| Compound | Symmetry | Method | Remark | Excess enthalpy over a mechanical mixture of Pbam Ca₂SnO₄ and Pbam Ca₂SnS₄ [meV per atom] |
|---|---|---|---|---|
| monoclinic Ca₄Sn₂S₃O₅ | Pm | HSE | doubtful: the cell and its end members may not have kept one structure | 118.5 |